DFT results

Zn2Hg2SSe3 [R3m], on the lattice of Cd2Hg2SSe3
functional: r2SCAN
mean NN distance: 2.572 angstrom
⟨d⟩ from the Zn site to its 4 NNs: 2.565 angstrom

wurtzite CdS [#186], under biaxial strain of -2% in the (10-10) plane
functional: PBEsol
remark: doubtful
εs: 9.4
experiment: unstrained CdS (hexagonal, P63mc): static permittivity 8.9 (single crystal)

tetragonal Al3Ru2 [#139], uniaxially strained by +1.5% along [100]
functional: r2SCAN-L
calculated band gap: 0.00 eV

YPtAlGe [Cmcm]
functional: r2SCAN
density of states N(E) averaged over approximately EF ± 0.2 eV: 0.519 states/eV per atom

rhombohedral Co2Ru3Si5 [#166]
functional: r2SCAN
net magnetization: 0.21 Bohr magnetons per atom

InCuSn8 [C222]
functional: PET-OMat-S (machine-learned potential)
remark: without LO-TO splitting
highest phonon wavenumber at q = 0 (without LO–TO splitting): 142 cm⁻¹

Rb2Li2ZrTe4 [C222]
functional: TASK
reciprocal of the direction-averaged inverse hole effective mass: 0.700 m₀

tetragonal PdSrGe3 [#107]
functional: r2SCAN
volume: 20.7 A^3/atom